Simulation summary

compound	space group	system	theory	remark	result
zinc monoselenide	R3m	-2% biaxial strain parallel to (0001)	DFT-HSE06	-	strain along the (0001) plane normal 1.236 %
KGaSnSeS3	P1	constrained to the KGaGeSeS3 lattice	SevenNet-l3i5 (machine-learned potential)	without LO-TO splitting	highest Γ-point phonon frequency 343 1/cm